Task: estimate the DFT-r2SCAN result for the (0001) face of Ni2In-type Zr2Al (terminated by ZrAl over Zr).
Answer: work function φ 3.7 eV

Q: What does DFT-r2SCAN give for the (010) face of orthorhombic Au2InSn (Pmmn, no. 59) (terminated by half a layer of InSn over 2 Au)?
A: The work function φ is 4.4 eV.

Task: estimate the DFT-r2SCAN result for the (001) surface of Sr2Au3Ga4Si (P-4m2) (ending in half a plane of Au over Sr).
Answer: work function φ 3.2 eV

Task: estimate the DFT-r2SCAN result for the (101) face of tetragonal Sc2MgZr (P4/mmm, no. 123) (terminated by half a layer of Zr over Sc).
Answer: work function φ 3.4 eV

Task: estimate the DFT-r2SCAN result for the (100) surface of Cr (Pm-3n) (ending in half a plane of Cr over 3 Cr).
Answer: work function φ 4.6 eV
When Cr (Im-3m) is measured, the work function is 4.46 eV (single crystal, (100) face).

Q: What does DFT-r2SCAN give for the (0001) face of hexagonal ScRuP (P-62m, no. 189) (terminated by Sc3P over Ru3P2)?
A: The work function φ is 3.9 eV.

Q: What does DFT-r2SCAN give for the (100) face of L12 TaCo3 (Pm-3m, no. 221) (terminated by TaCo over 2 Co)?
A: The work function φ is 4.5 eV.

Q: What does DFT-r2SCAN give for the (010) surface of CoAl3 (Pnma) (ending in Al over CoAl)?
A: The work function φ is 3.7 eV.